{"formula": "MgHfIrGa", "sg": "F4̄3m, No. 216", "xc": "HSE06", "ΔH_f [eV/atom]": -0.60}
{"formula": "BaAlAuGa2", "sg": "Imm2", "xc": "PBEsol", "ΔH_f [eV/atom]": -0.55}
{"formula": "InNbF₆", "sg": "Fm3̄m, No. 225", "xc": "r2SCAN", "ΔH_f [eV/atom]": -3.01}
{"formula": "Ta₂ZrTiN₄", "sg": "Cmmm, No. 65", "xc": "HSE06", "remark": "doubtful: it includes the strain energy of another functional's geometry", "ΔH_f [eV/atom]": -1.41}
{"formula": "AuInSn", "sg": "P42/mmc", "xc": "HSE06", "remark": "doubtful: it includes the strain energy of another functional's geometry", "ΔH_f [eV/atom]": -0.17}
{"formula": "Ba₂Ag₂SnAs", "sg": "P6̄m2, No. 187", "xc": "PBEsol", "ΔH_f [eV/atom]": -0.64}
{"formula": "LaCuOTe", "sg": "P4/nmm", "xc": "MACE-MPA-0 (machine-learned potential)", "ΔH_f [eV/atom]": -1.97}
{"formula": "SrCaSc2P2O2", "sg": "Pm", "xc": "PBEsol", "ΔH_f [eV/atom]": -2.12}
{"formula": "Ca₄GeTe₅", "sg": "I4, No. 79", "xc": "AM05", "remark": "doubtful: it includes the strain energy of another functional's geometry", "ΔH_f [eV/atom]": -1.29}
{"formula": "Ta₃HfC₄", "sg": "Pmmm, No. 47", "xc": "WC", "ΔH_f [eV/atom]": -0.84}
{"formula": "Ta₃Se₂", "sg": "I4/mmm, No. 139", "xc": "SCAN+rVV10", "ΔH_f [eV/atom]": -0.52}
{"formula": "ScPd₂Sb", "sg": "I4/mmm, No. 139", "xc": "rev-vdW-DF2", "remark": "doubtful: it includes the strain energy of another functional's geometry", "ΔH_f [eV/atom]": -0.76}